a free-standing (001) film of 6 cation layers cut from α-PbO2-type (Pbcn) TiO2, indexed on a 4.5 × 5.5 × 4.9 Å cell, 2×1 cell, with 2 HF taken up on each face per 50 Å² cell
functional: LDA on r2SCAN+rVV10 geometries
remark: not checked against measurements; these methods wrongly put other TiO2 phases below rutile
E − E(bulk P42/mnm rutile + free HF) at 0 K: 0.0 meV per cation
ΔE_bulk of the parent crystal vs. rutile (P42/mnm): -28.2 meV per cation